According to rev-vdW-DF2//r2SCAN+rVV10, the reaction O-Y(C5H5)2* + O3 → O-Y(C5H5)(C5H5O3)* (oxidant's insertion; following O-H* + YCp3 → O-Y(C5H5)2* + CpH; the grafted Y is bonded to one O and one OH of the surface) on α-cristobalite SiO<sub>2</sub>(101) terminated by 4.9 non-geminal single silanol groups per nm² (1.63 nm² supercell) (remark: not checked against measurements; one determinant describes ozone poorly) has an E<sub>a</sub> (relative to the adsorbed state) of 0.17 eV, a ΔE<sub>TS</sub> with reactants at infinite separation as reference of -0.43 eV and an E<sub>a</sub>,rev of 0.53 eV. At the HSE06-D3(BJ)//r2SCAN+rVV10 level, the etch step (*Ge)GeF3 + H2O(g) → *GeH + GeF3(OH)(g) (H2O breaking the last Ge-Ge back bond; once the site has reacted with 2 F2) on F-covered Ge(111) with one adatom bound to each topmost Ge (cell area 1.25 nm²) (remark: r2SCAN+rVV10 missed its lab check on barriers; a higher saddle may lie on the way; an adsorbed atom starts beneath the surface; other bonds change too) shows a forward barrier from the adsorbed state of 0.83 eV, a saddle-point energy relative to the separated-reactant asymptote of 0.23 eV and an overall activation barrier including desorption (largest uphill energy difference from any state to a later one) of 0.83 eV. According to HSE06-D3(BJ)//r2SCAN+rVV10, the etch step H2O2(g) → H2O (near the surface, with no covalent bond to it) + O (on the site's neighbour Si and a further Ge), with the surface's Si-Ge parted (the first reaction of H2O2 near the Si-Si back bond of (*Ge)(*GeH)(*Si)SiH) on H-covered Si<sub>0.5</sub>Ge<sub>0.5</sub>(100) surface (2×1, 1 H on each dimer atom) (near the site: one Si that starts bonded to Si at 2.36, Si at 2.36, Si at 2.39 and Ge at 2.41 Å, 1.22 nm² cell) (remark: r2SCAN+rVV10 missed its lab check on barriers; another bond may react more easily; one random arrangement of the alloy) has a forward barrier from the adsorbed state of 1.12 eV, a saddle-point energy relative to the separated-reactant asymptote of 0.85 eV, an E<sub>a</sub>,rev of 4.91 eV and a largest energy rise from any state to a later one on the reaction profile (overall barrier) of 1.12 eV. According to HSE06-D3(BJ)//r2SCAN+rVV10 with a ωB97M-V cluster correction, the reaction Si-H* + TaF5 → Si-TaF4* + HF (ligand exchange on a hydrogen-ended surface) on H-terminated Si(100)-(2×1) with one H per dimer atom (cell area 1.18 nm²) (remark: not checked against measurements) has a forward barrier from the adsorbed state of 1.90 eV, a saddle-point energy relative to the reactant asymptote of 1.24 eV, a reverse barrier from the adsorbed products of 0.46 eV and a largest energy rise from any state to any later state along the reaction coordinate, including product desorption of 1.90 eV.